Q: What does LAK on r2SCAN geometries give for an O atom (neighbours Ga at 1.83 Å (which has 4 O), Zn at 1.98 Å (4 O), Zn at 1.99 Å (4 O), In at 2.35 Å (6 O); 3.59 Å from the defect) at an O vacancy holding one H (charge 0; as H on metal; the missing O was bonded to 1 Ga and 2 Zn; nearest metals Zn at 1.6 Å, Zn at 1.8 Å, Ga at 2.2 Å, Zn at 3.3 Å and Ga at 3.3 Å) in low-density non-crystalline InGaZnO$_4$ (mass density 5.53 g/cm³) (remark: a learned potential made the glass; this form is never the stable one in HSE06)?
A: The atomic s spin population ρ$_s$ in the PAW sphere is 0.005 electrons and the p-electron spin moment of the atom within its PAW sphere is 0.041 electrons.

Task: estimate the r2SCAN+rVV10 result for the band of the up-and-down vibration of H bonded to three Co (one mode per cell) at the reacting site after the step aniline → NHPh* + H* (aniline dissociates at a bond to H) on bare Co(0001) (0.8 nm² cell) (remark: such values missed their lab check in r2SCAN+rVV10; the product may have lower forms).
Answer: harmonic normal-mode frequency 1159 cm-1 and harmonic frequency ω of the deuterated analog (D for H) 820 cm-1

Task: estimate the r2SCAN+rVV10 result for an O atom (bonded to W, and to Rh of the surface) of intact adsorbed WOCl4 on bare Rh(111) (coverage 1.01 per nm²) (remark: partly dissociated, with a bond stretched by over 18%; at best metastable, as a reacted form is lower).
Answer: length of the O–W bond 1.74 angstrom, length of the O-Rh bond to the substrate 2.13 angstrom and height above the topmost non-hydrogen atom of the adsorbate-free surface 2.2 angstrom

Task: estimate the HSE06 result for Si on Se's site in MgZn7Se8 [F-43m] (an ordered alloy, on the 16e site with 4 Zn neighbours at a mean 2.47 Å) (remark: the host's gap may be too narrow).
Answer: (4+/2+) level relative to the valence band maximum 0.37 eV, (4+/2+) level's depth below the conduction band minimum 2.13 eV, (2+/0) level relative to the valence band maximum 0.79 eV, (2+/0) level's depth below the conduction band minimum 1.71 eV, (0/1−) level relative to the valence band maximum 1.23 eV and (0/1−) level's depth below the conduction band minimum 1.26 eV

Q: What does HSE06 on r2SCAN geometries give for an O atom (neighbours Ga at 1.85 Å (which has 4 O), Zn at 1.96 Å (3 O), Zn at 2.00 Å (4 O), Zn at 2.01 Å (4 O); 5.38 Å from the defect) at an O vacancy holding one H (charge 0; as H on metal; the missing O was bonded to 4 Zn; nearest metals Zn at 1.8 Å, Zn at 1.9 Å, Zn at 2.1 Å, Zn at 2.4 Å and Zn at 3.6 Å) in amorphous gallium-zinc oxide (1:5 Ga:Zn) (remark: not checked against measurements; a learned potential made the glass; this form is never the stable one in HSE06)?
A: The one-third of the trace of the ¹⁷O hyperfine tensor is -52.0 MHz, the ¹⁷O HFC tensor principal value of least magnitude is -42.1 MHz, the ¹⁷O HFC tensor principal value of intermediate magnitude is -42.4 MHz and the largest-magnitude principal component of the oxygen-17 hyperfine interaction is -71.5 MHz.

Task: estimate the CCSD(T)//ωB97X-D3(BJ) result for the gas-phase protolysis In(CH3)F2 + HF → InF3 + CH4.
Answer: reaction enthalpy ΔH$_r$ (298 K) -27.3 kJ mol⁻¹

Task: estimate the ωB97M-V/C-PCM//B3LYP-D4 result for water-induced Si–Si bond scission in the Si(SiH$_3$)(OH)$_2$-SiH$_3$ cluster model of silicon in aqueous solution (no added explicit water, 1 mol L⁻¹ etchant, direct reaction path bypassing any adduct) (remark: this method missed its lab check).
Answer: ΔG(separated reactants → reactant complex) at 25 °C 4.7 kJ mol⁻¹, transition-state Gibbs energy measured from the separated reactants, for formation of the Si-O bond, breaking of the Si-Si bond and transfer of H, 25 °C 138.8 kJ mol⁻¹ and ΔG of the product complex vs. separated reactants (25 °C) -103.1 kJ mol⁻¹

Q: What does r2SCAN give for a Ga vacancy near the interface of Al2O3 on Ga-terminated GaAs(001) (6.1 Å into the GaAs from interface 1, the upper cation-terminated (001) face of GaAs against Al2O3, at a site bonded to 4 As, Fermi level at the VBM of GaAs, against α-Ga) (remark: one site in one model; not converged with the cell's size; a broken-symmetry spin state; not checked against measurements)?
A: The formation energy of the defect with charge q = -1 is 3.80 eV.